Simulation summary

Sc₂La₂Si₃ (P-6m2) by LDA => calculated band-gap energy 0.0 eV
YIn3N4 (Cmmm), -1.5% biaxial strain in the (100) plane by PBE => calculated band-gap energy 0.0 eV